Relaxed structures from a DFT study of Y on Al's site next to interstitial H in Al2O3 (R-3c)

They can include metastable forms and reference structures, such as a clean host or a free molecule. Learned potentials proposed many of the starting structures, and made any amorphous part.

A periodic cell (Al75HO114Y, charge +1), relaxed in HSE06:
191
Lattice="4.7529 10.9763 -4.3267 7.1293 -9.6043 -4.3267 -11.8822 -1.372 -4.3267" pbc="T T T"
O -0.738 -1.481 -11.894
O 1.621 0.124 -11.862
O -0.934 1.374 -11.891
Al -0.022 0.004 -11.043
Al -0.003 -2.728 -10.58
Al -2.387 1.367 -10.569
Al 2.357 1.36 -10.564
O -4.028 -1.255 -9.756
O 3.109 2.841 -9.752
O -1.647 -5.368 -9.733
O -3.828 -4.118 -9.741
O 0.932 -4.079 -9.731
O -1.649 -2.854 -9.743
O 3.118 -2.836 -9.749
O 0.722 -1.254 -9.729
O 5.482 -1.256 -9.748
O -1.464 0 -9.731
O 3.302 -0.001 -9.746
O -4.047 1.251 -9.73
O 0.719 1.262 -9.722
O 5.48 1.257 -9.748
O -1.656 2.833 -9.722
O -3.836 4.113 -9.727
O 0.928 4.103 -9.733
O -1.643 5.323 -9.722
Al -4.75 -5.491 -8.894
Al 0.002 -5.422 -8.878
Al -2.375 -1.375 -8.902
Al 2.374 -1.369 -8.898
Al 7.132 -1.378 -8.904
Al -4.763 2.748 -8.891
Al -0.002 2.739 -8.89
Al 4.753 2.744 -8.915
Al -2.382 6.769 -8.86
Al -4.784 -8.224 -8.405
Al -2.375 -4.124 -8.423
Al 2.386 -4.105 -8.409
Al -4.74 -0.004 -8.413
Al -0.002 -0.001 -8.407
Al 4.754 -0.003 -8.417
Al 9.502 0.003 -8.414
Al -2.371 4.086 -8.407
Al 2.374 4.113 -8.414
Al -4.816 8.242 -8.416
O -5.632 -1.422 -7.654
O -0.905 -9.619 -7.626
O -3.113 -8.337 -7.569
O -5.485 -6.755 -7.561
O -0.723 -6.73 -7.558
O -3.293 -5.499 -7.582
O 1.463 -5.465 -7.553
O -5.476 -4.254 -7.589
O -0.729 -4.217 -7.572
O 4.03 -4.226 -7.574
O -3.083 -2.637 -7.588
O 1.653 -2.625 -7.575
O 6.405 -2.633 -7.585
O -0.922 -1.368 -7.571
O 3.836 -1.369 -7.573
O 8.582 -1.371 -7.579
O -3.105 -0.111 -7.569
O 1.654 -0.111 -7.574
O 6.394 -0.108 -7.57
O -5.489 1.504 -7.568
O -0.726 1.48 -7.564
O 4.025 1.485 -7.586
O 8.775 1.482 -7.571
O -3.295 2.739 -7.563
O 1.459 2.741 -7.575
O 6.204 2.732 -7.568
O -5.472 4.019 -7.576
O -0.723 3.994 -7.565
O 4.027 4.003 -7.582
O 8.77 4 -7.554
O -7.858 5.606 -7.576
O -3.104 5.591 -7.568
O 1.657 5.591 -7.565
O -5.681 6.865 -7.575
O -3.097 8.151 -7.645
O -0.912 6.83 -7.526
Al -4.696 -2.805 -6.762
Al 2.38 1.37 -6.758
Al -7.131 -6.873 -6.718
Al -2.375 -6.856 -6.725
Al 2.392 -6.832 -6.705
Al 4.757 -2.755 -6.745
Al 0.002 -2.737 -6.733
Al 9.511 -2.739 -6.734
Al -2.367 1.37 -6.723
Al 7.137 1.366 -6.738
Al -4.757 5.506 -6.727
Al 0.013 5.47 -6.716
Al 4.752 5.492 -6.733
Al -2.375 9.6 -6.727
Al -7.077 1.575 -6.613
Al -2.378 -1.372 -6.254
Al 2.377 -1.378 -6.253
Al 7.147 -1.383 -6.27
Al -0.001 2.747 -6.254
Al 4.747 2.761 -6.301
Al 2.372 6.856 -6.253
Al 2.381 -9.581 -6.229
Al -4.746 -5.506 -6.242
Al 0.009 -5.485 -6.241
Al 4.754 -5.488 -6.244
Al -9.522 2.76 -6.248
Al -4.71 2.782 -6.238
Al -2.355 6.849 -6.237
Al 7.13 6.856 -6.249
Y -7.094 -1.373 -5.94
O 3.11 -8.113 -5.384
O 0.926 -6.855 -5.396
O 5.659 -6.853 -5.398
O -1.632 -5.617 -5.404
O 3.106 -5.597 -5.399
O 7.855 -5.599 -5.406
O -8.77 -3.982 -5.428
O -3.936 -4.047 -5.431
O 0.721 -4.001 -5.409
O 5.481 -4.02 -5.407
O -6.05 -3.029 -5.377
O 3.295 -2.762 -5.425
O -1.452 -2.739 -5.41
O -9.079 -1.461 -5.399
O -4.056 -1.482 -5.429
O 0.73 -1.482 -5.411
O 5.498 -1.538 -5.444
O -1.656 0.11 -5.407
O 3.112 0.121 -5.404
O -8.566 1.383 -5.409
O -3.792 1.409 -5.393
O 0.909 1.365 -5.422
O 5.612 1.373 -5.368
O -1.633 2.641 -5.399
O 3.098 2.645 -5.425
O -6.375 2.769 -5.393
O 0.733 4.223 -5.406
O 5.473 4.221 -5.411
O -4.009 4.254 -5.404
O -1.448 5.481 -5.395
O 3.301 5.493 -5.412
O 0.734 6.742 -5.404
O 5.48 6.745 -5.41
O 3.081 8.34 -5.409
O 0.904 9.606 -5.422
O -6.252 0.413 -5.35
Al 4.751 -8.231 -4.556
Al -2.341 -4.134 -4.571
Al 2.365 -4.121 -4.571
Al 4.778 -0.14 -4.613
Al -0.02 -0.015 -4.571
Al -2.366 4.122 -4.556
Al 2.378 4.136 -4.569
Al 4.722 8.219 -4.571
Al -4.671 0.048 -4.527
Al -9.58 0.052 -4.533
Al 2.377 -6.862 -4.073
Al -4.72 -2.805 -4.08
Al 4.741 -2.794 -4.095
Al -0.01 -2.745 -4.095
Al -2.354 1.399 -4.079
Al 2.285 1.39 -4.143
H 4.524 1.86 -4.11
Al 0.002 5.487 -4.083
Al 4.762 5.508 -4.096
Al -7.091 1.427 -4.014
O 1.632 -2.873 -3.256
O -5.509 -1.264 -3.319
O -0.737 -1.258 -3.254
O 3.964 -1.28 -3.325
O 1.44 0.011 -3.266
O 4.04 1.473 -3.344
O 1.646 -5.381 -3.241
O -0.92 -4.117 -3.248
O 3.825 -4.129 -3.236
O -3.097 -2.859 -3.247
O -3.288 0.009 -3.239
O -5.452 1.288 -3.182
O -0.726 1.264 -3.241
O -3.097 2.867 -3.234
O 1.644 2.861 -3.246
O -0.917 4.119 -3.237
O 3.834 4.157 -3.238
O 1.65 5.379 -3.244
Al -2.378 -1.377 -2.4
Al 2.31 -1.393 -2.436
Al -0.009 2.751 -2.394
Al -0.019 0.003 -1.915
O 0.848 -1.418 -1.104
O -1.664 -0.112 -1.08
O 0.684 1.506 -1.073

A periodic cell (Al75HO114Y, charge -1), relaxed in HSE06:
191
Lattice="4.7529 10.9763 -4.3267 7.1293 -9.6043 -4.3267 -11.8822 -1.372 -4.3267" pbc="T T T"
O -0.728 -1.486 -11.897
O 1.638 0.112 -11.905
O -0.923 1.376 -11.896
Al -0.001 0.002 -11.062
Al 0.003 -2.738 -10.581
Al -2.379 1.368 -10.568
Al 2.375 1.37 -10.577
O -1.641 -2.855 -9.754
O -1.428 -0.007 -9.759
O -3.837 4.123 -9.754
O -1.645 -5.363 -9.741
O -3.836 -4.123 -9.741
O 0.921 -4.106 -9.735
O 3.107 -2.837 -9.743
O -4.03 -1.269 -9.719
O 0.74 -1.263 -9.741
O 5.467 -1.279 -9.699
O 3.296 0 -9.732
O 5.479 1.249 -9.712
O -4.017 1.261 -9.719
O 0.735 1.256 -9.734
O -1.642 2.856 -9.741
O 3.109 2.852 -9.733
O 0.924 4.09 -9.739
O -1.664 5.374 -9.741
Al -4.764 -5.486 -8.894
Al 0.009 -5.485 -8.894
Al -2.373 -1.372 -8.927
Al 2.382 -1.367 -8.895
Al 7.13 -1.366 -8.885
Al -4.756 2.748 -8.927
Al 0.002 2.734 -8.894
Al 4.757 2.74 -8.885
Al -2.385 6.866 -8.894
Al -4.761 -8.236 -8.413
Al -2.369 -4.13 -8.429
Al 2.386 -4.115 -8.421
Al 0.007 -0.011 -8.42
Al 4.763 -0.002 -8.399
Al 9.501 0.009 -8.399
Al -2.369 4.13 -8.429
Al 2.382 4.111 -8.413
Al -4.76 8.24 -8.421
Al -4.754 0 -8.212
O -0.948 -9.61 -7.553
O -3.119 -8.346 -7.563
O -5.491 -6.761 -7.57
O -0.749 -6.731 -7.564
O -3.302 -5.502 -7.584
O 1.458 -5.485 -7.573
O -5.492 -4.259 -7.576
O -0.721 -4.238 -7.579
O 4.03 -4.219 -7.578
O -3.085 -2.657 -7.62
O 1.665 -2.639 -7.575
O 6.405 -2.634 -7.569
O -5.756 -1.523 -7.643
O -0.867 -1.41 -7.581
O 3.829 -1.372 -7.57
O 8.586 -1.369 -7.568
O -2.934 -0.108 -7.643
O 1.652 -0.116 -7.578
O 6.404 -0.111 -7.551
O -0.696 1.49 -7.576
O 4.026 1.48 -7.568
O 8.775 1.485 -7.551
O -5.571 1.629 -7.643
O 1.47 2.742 -7.57
O 6.207 2.741 -7.551
O -3.288 2.774 -7.62
O -0.715 4.008 -7.584
O 4.021 4.001 -7.569
O 8.774 4.004 -7.568
O -5.477 4.071 -7.581
O -7.856 5.605 -7.578
O -3.101 5.611 -7.579
O 1.656 5.588 -7.563
O -0.927 6.834 -7.564
O -5.678 6.878 -7.575
O -3.11 8.122 -7.573
O 1.55 -8.295 -7.468
Al -7.144 -6.864 -6.736
Al -2.389 -6.863 -6.727
Al 2.366 -6.852 -6.708
Al -4.734 -2.802 -6.747
Al 0.031 -2.773 -6.735
Al 4.754 -2.745 -6.736
Al 9.509 -2.731 -6.736
Al -7.19 1.383 -6.747
Al -2.337 1.418 -6.747
Al 2.385 1.362 -6.736
Al 7.129 1.372 -6.656
Al -4.745 5.53 -6.735
Al 0.007 5.479 -6.727
Al 4.75 5.487 -6.735
Al -2.38 9.592 -6.708
H -4.755 -0.001 -6.616
Al -4.766 -5.534 -6.252
Al 4.751 -5.487 -6.251
Al -7.202 -1.415 -6.307
Al -2.304 -1.413 -6.306
Al 2.379 -1.379 -6.255
Al -9.54 2.777 -6.252
Al -4.755 2.827 -6.306
Al 0.044 2.756 -6.252
Al 2.377 6.861 -6.251
Al 7.121 6.861 -6.255
Al 2.376 -9.604 -6.247
Al -0.005 -5.496 -6.246
Al 7.126 -1.369 -6.241
Al 4.756 2.744 -6.241
Al -2.369 6.86 -6.246
O 3.094 -8.114 -5.385
O 5.668 -6.864 -5.407
O 0.911 -6.84 -5.372
O -1.651 -5.609 -5.408
O 3.104 -5.6 -5.405
O 7.832 -5.59 -5.412
O -4.041 -4.119 -5.39
O -8.788 -4.009 -5.408
O 0.742 -4.017 -5.416
O 5.472 -4.01 -5.408
O -1.415 -2.779 -5.421
O 3.289 -2.755 -5.414
O -6.206 -2.733 -5.4
O -3.863 -1.78 -5.442
O -8.829 -1.503 -5.421
O 0.735 -1.49 -5.408
O 5.46 -1.505 -5.432
O -6.741 0.118 -5.442
O -1.661 0.108 -5.4
O 3.1 0.104 -5.428
O -8.677 1.442 -5.389
O 0.93 1.361 -5.414
O 5.668 1.38 -5.392
O -3.658 1.661 -5.442
O -6.394 2.624 -5.4
O 3.099 2.638 -5.414
O -1.543 2.676 -5.39
O 0.748 4.244 -5.412
O -4.017 4.281 -5.421
O 5.472 4.255 -5.432
O -1.448 5.491 -5.408
O 3.296 5.497 -5.408
O 0.727 6.755 -5.406
O 5.475 6.76 -5.414
O 3.103 8.343 -5.405
O 0.93 9.609 -5.385
Y -4.754 0 -4.785
Al 4.746 -8.235 -4.558
Al -2.378 -4.128 -4.575
Al 2.377 -4.125 -4.568
Al -9.516 0.006 -4.575
Al -0.002 -0.011 -4.567
Al 4.75 -0.005 -4.601
Al -2.367 4.121 -4.575
Al 2.383 4.123 -4.567
Al 4.744 8.235 -4.568
Al 2.369 -6.869 -4.073
Al -4.735 -2.815 -4.066
Al -0.005 -2.754 -4.094
Al 4.739 -2.746 -4.094
Al -7.201 1.391 -4.066
Al -2.325 1.423 -4.066
Al 2.36 1.372 -4.102
Al 0 5.496 -4.087
Al 4.757 5.499 -4.094
O -0.917 -4.125 -3.251
O 3.826 -4.118 -3.251
O 3.964 -1.29 -3.255
O 1.443 -0.002 -3.252
O 3.993 1.254 -3.293
O 1.638 2.865 -3.257
O 1.649 -5.375 -3.243
O -3.087 -2.877 -3.227
O 1.634 -2.868 -3.248
O -0.727 -1.266 -3.246
O -0.703 1.269 -3.238
O -3.096 2.881 -3.227
O -0.916 4.129 -3.237
O 3.809 4.141 -3.25
O 1.642 5.39 -3.243
O -5.475 -1.37 -3.141
O -3.206 0.06 -3.141
Al -2.366 -1.368 -2.381
Al 2.335 -1.386 -2.408
Al 0.003 2.755 -2.4
Al -0.005 0.007 -1.919
O 0.902 -1.379 -1.089
O 0.721 1.489 -1.081
O -1.627 -0.114 -1.046

A periodic cell (Al75HO114Y, charge +1), relaxed in DD-r2SCAN (32.2% exact exchange):
191
Lattice="4.7188 10.8976 -4.2966 7.0782 -9.5354 -4.2966 -11.797 -1.3622 -4.2966" pbc="T T T"
O -0.735 -1.472 -11.813
O 1.607 0.12 -11.781
O -0.927 1.362 -11.81
Al -0.023 0.002 -10.967
Al -0.003 -2.71 -10.509
Al 2.339 1.348 -10.494
Al -2.371 1.355 -10.499
O -1.635 -5.332 -9.668
O -3.802 -4.09 -9.676
O 0.924 -4.05 -9.665
O -1.637 -2.835 -9.677
O 3.096 -2.815 -9.685
O -3.999 -1.249 -9.689
O 0.716 -1.247 -9.664
O 5.442 -1.249 -9.685
O -1.455 -0.002 -9.666
O 3.277 -0.002 -9.682
O -4.017 1.242 -9.665
O 5.44 1.247 -9.684
O 0.714 1.252 -9.657
O -1.644 2.81 -9.656
O 3.088 2.818 -9.688
O -3.81 4.082 -9.662
O 0.921 4.071 -9.668
O -1.631 5.281 -9.657
Al 4.719 2.723 -8.855
Al -4.717 -5.453 -8.834
Al 0.001 -5.383 -8.818
Al -2.358 -1.367 -8.841
Al 2.356 -1.361 -8.838
Al 7.079 -1.37 -8.843
Al -4.728 2.726 -8.832
Al -0.002 2.717 -8.83
Al -2.365 6.716 -8.802
Al -4.751 -8.167 -8.35
Al -2.358 -4.096 -8.367
Al 2.369 -4.077 -8.354
Al -4.706 -0.005 -8.357
Al -0.002 -0.002 -8.352
Al 4.719 -0.005 -8.362
Al 9.432 0.002 -8.358
Al -2.354 4.054 -8.352
Al 2.357 4.081 -8.359
Al -4.786 8.181 -8.361
O -0.896 -9.554 -7.582
O -5.592 -1.411 -7.599
O -3.075 8.095 -7.601
O -3.091 -8.279 -7.519
O -5.446 -6.709 -7.511
O -0.719 -6.684 -7.508
O -3.268 -5.462 -7.532
O 1.452 -5.427 -7.503
O -5.437 -4.225 -7.54
O -0.725 -4.188 -7.521
O 4 -4.196 -7.524
O -3.062 -2.62 -7.537
O 1.64 -2.608 -7.524
O 6.357 -2.616 -7.534
O -0.915 -1.36 -7.52
O 3.809 -1.361 -7.523
O 8.52 -1.363 -7.528
O -3.084 -0.111 -7.518
O 1.642 -0.111 -7.524
O 6.348 -0.109 -7.521
O -5.45 1.492 -7.519
O -0.722 1.467 -7.513
O 3.996 1.471 -7.536
O 8.71 1.469 -7.521
O -3.271 2.718 -7.513
O 1.45 2.719 -7.524
O 6.16 2.711 -7.519
O -5.433 3.99 -7.526
O -0.718 3.964 -7.515
O 3.998 3.973 -7.532
O 8.707 3.97 -7.504
O -3.082 5.549 -7.518
O 1.645 5.548 -7.515
O -7.803 5.563 -7.525
O -5.641 6.814 -7.525
O -0.905 6.779 -7.476
Al -7.081 -6.826 -6.673
Al -2.358 -6.808 -6.68
Al 2.375 -6.783 -6.66
Al -4.664 -2.786 -6.718
Al 0.002 -2.719 -6.688
Al 4.722 -2.736 -6.698
Al 9.442 -2.721 -6.688
Al -2.35 1.358 -6.678
Al 2.363 1.358 -6.711
Al 7.084 1.354 -6.691
Al 0.013 5.428 -6.67
Al 4.717 5.45 -6.688
Al -4.724 5.465 -6.681
Al -2.359 9.529 -6.682
Al -7.025 1.561 -6.569
Al 4.714 2.739 -6.262
Al 2.364 -9.512 -6.189
Al -4.711 -5.469 -6.202
Al 0.009 -5.446 -6.201
Al 4.719 -5.449 -6.203
Al -2.362 -1.364 -6.214
Al 2.36 -1.369 -6.212
Al 7.094 -1.374 -6.228
Al -9.454 2.738 -6.208
Al -0.001 2.725 -6.214
Al -4.677 2.762 -6.198
Al -2.338 6.797 -6.197
Al 2.354 6.804 -6.213
Al 7.078 6.805 -6.209
Y -7.045 -1.365 -5.878
O 0.918 -6.807 -5.361
O 5.617 -6.805 -5.363
O -1.619 -5.579 -5.368
O 3.084 -5.557 -5.364
O 7.798 -5.56 -5.371
O -8.707 -3.955 -5.392
O -3.904 -4.023 -5.396
O 0.717 -3.974 -5.374
O 5.441 -3.992 -5.372
O -1.442 -2.721 -5.375
O 3.271 -2.743 -5.388
O -9.026 -1.451 -5.367
O -4.027 -1.472 -5.394
O 0.725 -1.472 -5.376
O 5.458 -1.525 -5.405
O -1.645 0.107 -5.372
O 3.09 0.118 -5.367
O -8.505 1.37 -5.375
O -3.765 1.399 -5.358
O 0.902 1.353 -5.386
O -1.62 2.621 -5.364
O 3.078 2.624 -5.387
O -6.33 2.751 -5.359
O -3.98 4.222 -5.369
O 0.729 4.19 -5.37
O 5.434 4.188 -5.376
O -1.439 5.439 -5.36
O 3.277 5.451 -5.376
O 0.728 6.692 -5.369
O 5.44 6.695 -5.374
O 3.057 8.278 -5.373
O 0.895 9.535 -5.388
O 3.088 -8.057 -5.349
O -6.002 -3.019 -5.345
O -6.201 0.417 -5.317
O 5.575 1.36 -5.338
Al 4.744 -0.134 -4.575
Al 4.716 -8.173 -4.526
Al -2.323 -4.107 -4.54
Al 2.348 -4.092 -4.54
Al -4.636 0.047 -4.498
Al -0.021 -0.016 -4.541
Al -9.514 0.051 -4.504
Al -2.35 4.091 -4.526
Al 2.361 4.103 -4.539
Al 4.686 8.157 -4.541
Al -4.686 -2.79 -4.056
Al 4.707 -2.772 -4.068
Al -0.01 -2.727 -4.069
Al -2.338 1.387 -4.054
Al 2.267 1.376 -4.116
H 4.473 1.86 -4.076
Al 0.002 5.446 -4.057
Al 4.727 5.466 -4.071
Al 2.36 -6.814 -4.048
Al -7.039 1.417 -3.991
O -5.474 -1.259 -3.305
O 3.934 -1.272 -3.3
O 4.01 1.456 -3.321
O 1.633 -5.345 -3.221
O -0.912 -4.09 -3.227
O 3.798 -4.1 -3.216
O 1.619 -2.853 -3.236
O -3.075 -2.841 -3.226
O -0.735 -1.252 -3.234
O -3.265 0.007 -3.219
O 1.427 0.008 -3.246
O -5.413 1.278 -3.162
O -0.723 1.254 -3.221
O -3.075 2.844 -3.214
O 1.631 2.837 -3.225
O -0.91 4.088 -3.216
O 3.808 4.123 -3.219
O 1.637 5.339 -3.223
Al -2.362 -1.37 -2.385
Al 2.293 -1.384 -2.421
Al -0.01 2.729 -2.378
Al -0.021 0.001 -1.904
O 0.837 -1.411 -1.099
O -1.653 -0.112 -1.075
O 0.676 1.493 -1.068

A periodic cell (Al75HO114Y, charge -1), relaxed in DD-r2SCAN (32.2% exact exchange):
191
Lattice="4.7188 10.8976 -4.2966 7.0782 -9.5354 -4.2966 -11.797 -1.3622 -4.2966" pbc="T T T"
O -0.723 -1.475 -11.813
O 1.625 0.11 -11.821
O -0.916 1.366 -11.812
Al -0.001 0.002 -10.983
Al 0.004 -2.719 -10.507
Al -2.362 1.358 -10.494
Al 2.358 1.36 -10.503
O -1.632 -5.325 -9.672
O -3.809 -4.093 -9.672
O 0.914 -4.077 -9.666
O -1.629 -2.834 -9.685
O 3.085 -2.816 -9.674
O 0.735 -1.254 -9.672
O -1.418 -0.007 -9.689
O 3.271 0 -9.663
O 0.731 1.248 -9.665
O -1.63 2.835 -9.672
O 3.087 2.831 -9.664
O -3.81 4.093 -9.685
O 0.917 4.06 -9.67
O -1.651 5.336 -9.672
O -4.001 -1.261 -9.65
O 5.428 -1.27 -9.63
O 5.44 1.24 -9.642
O -3.987 1.252 -9.65
Al -2.355 -1.362 -8.863
Al -4.722 2.728 -8.863
Al -4.729 -5.447 -8.83
Al 0.009 -5.446 -8.83
Al 2.365 -1.357 -8.83
Al 7.079 -1.356 -8.821
Al 0.003 2.714 -8.83
Al 4.723 2.72 -8.821
Al -2.368 6.817 -8.83
Al -4.727 -8.177 -8.354
Al -2.351 -4.101 -8.37
Al 2.369 -4.086 -8.362
Al 0.007 -0.01 -8.362
Al -2.352 4.101 -8.37
Al 2.365 4.082 -8.354
Al -4.726 8.181 -8.362
Al 4.728 -0.001 -8.34
Al 9.433 0.009 -8.34
Al -4.719 0 -8.156
O -3.062 -2.639 -7.566
O -5.713 -1.511 -7.588
O -2.914 -0.106 -7.588
O -5.531 1.616 -7.588
O -3.263 2.754 -7.566
O -0.942 -9.541 -7.499
O -3.097 -8.285 -7.509
O -5.451 -6.713 -7.516
O -0.744 -6.683 -7.511
O -3.277 -5.463 -7.53
O 1.449 -5.445 -7.519
O -5.453 -4.229 -7.522
O -0.716 -4.206 -7.525
O 4.001 -4.188 -7.524
O 1.653 -2.621 -7.521
O 6.359 -2.615 -7.515
O -0.859 -1.399 -7.528
O 3.803 -1.362 -7.516
O 8.525 -1.36 -7.514
O 1.64 -0.115 -7.524
O 6.357 -0.109 -7.497
O -0.691 1.479 -7.522
O 3.997 1.469 -7.514
O 8.712 1.474 -7.497
O 1.46 2.722 -7.516
O 6.164 2.721 -7.497
O -5.438 4.042 -7.528
O -0.71 3.98 -7.53
O 3.992 3.973 -7.515
O 8.711 3.976 -7.514
O 1.644 5.547 -7.509
O -7.8 5.564 -7.524
O -3.079 5.57 -7.525
O -5.636 6.828 -7.521
O -0.92 6.784 -7.511
O -3.088 8.064 -7.519
O 1.537 -8.234 -7.413
Al -7.092 -6.815 -6.687
Al -2.371 -6.814 -6.678
Al 2.35 -6.803 -6.659
Al -4.699 -2.783 -6.699
Al 0.031 -2.753 -6.686
Al 4.72 -2.725 -6.687
Al 9.441 -2.711 -6.687
Al -7.139 1.373 -6.699
Al -2.32 1.409 -6.699
Al 2.369 1.352 -6.687
Al 0.008 5.44 -6.678
Al 4.717 5.447 -6.687
Al -4.711 5.49 -6.686
Al -2.363 9.523 -6.659
H -4.719 0 -6.57
Al 7.078 1.362 -6.608
Al -7.151 -1.406 -6.262
Al -2.287 -1.404 -6.262
Al -4.72 2.808 -6.262
Al 2.359 -9.536 -6.201
Al -4.731 -5.495 -6.209
Al -0.004 -5.456 -6.202
Al 4.717 -5.448 -6.206
Al 2.362 -1.369 -6.211
Al 7.075 -1.359 -6.197
Al 0.045 2.737 -6.209
Al 4.723 2.724 -6.197
Al -9.472 2.757 -6.209
Al -2.352 6.811 -6.202
Al 2.361 6.811 -6.206
Al 7.07 6.811 -6.211
O 5.626 -6.814 -5.368
O -1.639 -5.568 -5.369
O 3.083 -5.559 -5.366
O 7.776 -5.549 -5.373
O -4.011 -4.092 -5.35
O -8.724 -3.981 -5.369
O 0.737 -3.989 -5.377
O 5.433 -3.982 -5.369
O -1.404 -2.76 -5.383
O -6.161 -2.712 -5.361
O 3.264 -2.735 -5.375
O -3.831 -1.771 -5.403
O -8.767 -1.492 -5.383
O 0.73 -1.478 -5.369
O 5.421 -1.494 -5.392
O -6.697 0.116 -5.403
O -1.65 0.107 -5.361
O 3.078 0.102 -5.389
O -8.617 1.432 -5.35
O 0.922 1.351 -5.376
O 5.627 1.37 -5.353
O -3.63 1.654 -5.403
O -6.347 2.604 -5.361
O 3.077 2.62 -5.376
O -1.53 2.659 -5.35
O 0.743 4.213 -5.373
O 5.433 4.224 -5.392
O -3.987 4.25 -5.383
O -1.438 5.451 -5.369
O 3.272 5.458 -5.369
O 0.722 6.707 -5.368
O 5.436 6.712 -5.375
O 3.082 8.282 -5.366
O 3.072 -8.057 -5.346
O 0.904 -6.791 -5.334
O 0.924 9.54 -5.346
Y -4.719 0 -4.752
Al 4.716 -0.005 -4.566
Al 4.713 -8.176 -4.524
Al -2.36 -4.099 -4.542
Al 2.36 -4.095 -4.534
Al -9.448 0.005 -4.542
Al -0.002 -0.01 -4.534
Al -2.35 4.092 -4.542
Al 2.366 4.094 -4.534
Al 4.711 8.176 -4.534
Al -0.005 -2.734 -4.065
Al 4.706 -2.726 -4.065
Al 2.342 1.362 -4.073
Al 0 5.456 -4.058
Al 4.723 5.46 -4.065
Al 2.353 -6.82 -4.044
Al -4.7 -2.796 -4.037
Al -7.15 1.381 -4.037
Al -2.308 1.415 -4.037
O 3.964 1.246 -3.27
O 1.637 -5.338 -3.219
O -0.909 -4.096 -3.228
O 3.799 -4.088 -3.227
O -3.065 -2.856 -3.203
O 1.622 -2.846 -3.225
O -0.722 -1.257 -3.222
O 3.936 -1.281 -3.231
O 1.433 -0.002 -3.228
O -0.698 1.26 -3.214
O 1.626 2.844 -3.233
O -3.074 2.86 -3.203
O -0.908 4.099 -3.213
O 3.782 4.111 -3.226
O 1.63 5.352 -3.219
O -5.435 -1.363 -3.116
O -3.181 0.061 -3.116
Al -2.348 -1.359 -2.363
Al 2.318 -1.376 -2.389
Al 0.003 2.735 -2.381
Al -0.005 0.007 -1.905
O 0.895 -1.369 -1.081
O 0.716 1.478 -1.072
O -1.615 -0.113 -1.037
